First-principles data

[r2SCAN meta-GGA] CdSnGe2O7 in C2 (remark: doubtful: it includes the strain energy of another functional's geometry): formation energy per atom = -1.8 eV/atom
[MACE-MPA-0 (machine-learned potential)] rhombohedral MgZnSe2 in R-3m: stiffness matrix element C44 = 29.46 GPa, ν_VRH = 0.298, polycrystalline longitudinal sound velocity = 4.605 km/s, polycrystalline transverse sound velocity = 2.470 km/s, elastic-constant Debye temperature TD = 302.2 K
[DFT (PBEsol)] brookite (titanium dioxide), (010) surface plane, 9.3 Å thin film (remark: doubtful: it includes the strain energy of another functional's geometry): surface energy per unit area = 0.9 J m-2; vs experimental value: TiO2 (brookite, Pbca): mean surface energy = 1 J/m² (calorimetry)
[DFT-LDA] CdZnSSe in P3m1, (11-20) surface, 8.0 Å film: IP = 6.0 eV
[DFT (PBEsol)] monoclinic ZrPtSe2Te2 in Pm, 2D sheet, 1-layer slab: electron affinity = 4.4 eV
[DFT-LDA] monoclinic SnPtS4 in P2/m, 2D sheet, 1-layer slab: electron affinity = 5.2 eV
[BLYP] rhombohedral Mg2Ga3AlO8 in R-3m: computed bandgap energy = 3.6 eV
[DFT (PBEsol)] monoclinic Mg2CdZnO4 in Pm (remark: doubtful): ε(0) = 8